{"formula": "AlIn2As3", "sg": "Cmc2_1", "case": "(110) surface plane, 12.4 Å film", "xc": "N12-SX", "conduction band minimum below the vacuum level [eV]": 3.5}
{"formula": "ZnO (zinc monoxide)", "sg": "I4cm", "case": "(110) surface plane, 13.5 Å film", "experiment": "ZnO (P63mc): electron affinity 4.2 eV (approximate value)", "xc": "HSE", "conduction band minimum below the vacuum level [eV]": 4.0}
{"formula": "Pb5S3Te2", "sg": "R-3m", "case": "(010) surface, 4.3 Å film", "xc": "HISS", "conduction band minimum below the vacuum level [eV]": 3.1}
{"formula": "wolframite-type gallium orthoniobate", "case": "(010) surface plane, 5.6 Å film", "xc": "WC", "remark": "doubtful: the cells may differ in a second way, such as a distortion that only some of them made, so their differences needn't come from the stated change", "conduction band minimum below the vacuum level [eV]": 3.8}
{"formula": "Sr3As2", "sg": "Immm", "case": "(010) surface, 11.9 Å film", "xc": "r²SCAN", "conduction band minimum below the vacuum level [eV]": 2.6}
{"formula": "CoRaN3", "sg": "C2/m", "case": "(010) surface plane, 4.5 Å film", "xc": "r²SCAN", "conduction band minimum below the vacuum level [eV]": 2.1}
{"formula": "CaK2Br4", "sg": "C2/m", "case": "(100) surface plane, 12.2 Å film", "xc": "N12-SX", "conduction band minimum below the vacuum level [eV]": 1.5}
{"formula": "PdKCsH4", "sg": "I-4m2", "case": "(100) surface plane, 12.1 Å film", "xc": "HSE", "conduction band minimum below the vacuum level [eV]": 1.4}